Simulation summary

ZrW2TaSi4 (space group Pm, No. 6) by GGA-PBEsol -> avg. NN distance at the Ta site (7 neighbors) 2.600 Å